First-principles data

[ωB97M-V without VV10//ωB97X-D3(BJ)] gaseous BCl(NH2)2, name: diaminochloroborane (remark: not checked against measurements): mean electronic polarisability at zero frequency = 7.03 Å^3
[ωB97M-V without VV10//ωB97X-D3(BJ)] gaseous Nb(OEt)2, name: diethoxoniobium (remark: not checked against measurements): mean electronic polarisability at zero frequency = 18.2 Å^3
[ωB97M-V without VV10//ωB97X-D3(BJ)] gaseous MgH(NH2), name: amidohydridomagnesium (remark: not checked against measurements): mean electronic polarisability at zero frequency = 5.95 Å^3
[ωB97M-V without VV10//ωB97X-D3(BJ)] gaseous TeHBr, name: bromohydridotellurium (remark: not checked against measurements): mean electronic polarisability at zero frequency = 9.45 Å^3
[ωB97M-V without VV10//ωB97X-D3(BJ)] gaseous Co(OH), name: hydroxocobalt (remark: not checked against measurements; spin-contaminated): mean electronic polarisability at zero frequency = 7.51 Å^3
[ωB97M-V without VV10//ωB97X-D3(BJ)] gaseous BO2, name: boron dioxide (remark: not checked against measurements): mean electronic polarisability at zero frequency = 4.34 Å^3
[ωB97M-V without VV10//ωB97X-D3(BJ)] gaseous MoO(NMe2), name: (dimethylamido)oxomolybdenum (remark: not checked against measurements): mean electronic polarisability at zero frequency = 13.2 Å^3
[ωB97M-V without VV10//ωB97X-D3(BJ)] gaseous B(OMe)2, name: dimethoxoboron (remark: not checked against measurements): mean electronic polarisability at zero frequency = 8.12 Å^3